otherwise H-covered Si(111), band of the umbrella of GeH3 bonded to Si (one mode per cell) at the reacting site after the step GeH4(g) → GeH3* + H* (at two neighbouring top atoms (bare Si and bare Si)), 1.2 nm² cell / GGA-PBEsol (remark: not checked against measurements; the product may have lower forms; rough, from few k-points) / IR intensity per cell summed over both in-plane directions 0.4 km/mol